According to PBEsol, Al2NiCo (P2/m) (+1.5% biaxial strain in the (010) plane, other dimensions held) has a mean nearest-neighbor separation of 2.507 Å, a minimum distance from Al to its nearest neighbors of 2.507 Å and a longest Al bond length in the first coordination shell of 2.721 Å.